| Formula | Space group | System | Theory | Average volume per atom [A^3/atom] |
|---|---|---|---|---|
| Mg2CoZn2Hg | C2/m, monoclinic | - | vdW-DF3-opt2 | 16.3 |
| Cs2NiF5 | P4/mmm, tetragonal | -3.6% uniaxial strain along [001] | r2SCAN+rVV10 | 20.1 |